DFT results

Formula  Space group  Functional  Plasma frequency ωp [eV]  Fermi-surface rms average of vF [×10⁵ m/s]  ρλ [×10⁻¹⁶ Ω m²]  Minimum unscreened plasma frequency [eV]  Drude plasma energy (maximum over directions) [eV]  Product of bulk resistivity and mean free path (ρ0λ) along the optimal axis [×10⁻¹⁶ Ω m²]
Sr₄InP  P4/mmm  r2SCAN  1.61  2.90  61.3  1.50  1.82  61.2